Calculated properties

RuAlGa in Fdd2
functional: optB88-vdW
remark: doubtful: it includes the strain energy of another functional's geometry
energy relative to the composition-weighted average of RuAl₂ and RuGa₂ in their Fddd forms: -15.81 meV per atom